CrMoV2 [Fm-3m, No. 225], (110) surface, 6.3 Å film
functional: r²SCAN
DOS near EF (about ±0.2 eV): 1.216 states/eV per atom